Simulation summary

Task: estimate the hybrid DFT (HSE06) result for Cs2PbGeI6 (space group P4/mmm, tetragonal) (at p = 3 GPa).
Answer: calculated E_gap 0.9 eV